1L-SnSe in the SnS-type phase (+4% biaxial strain, nonpolar reference structure in the polar cell) was studied in r²SCAN (remark: not checked against measurements), where its energy referenced to the polar state equals 306.07 meV per 4-atom cell.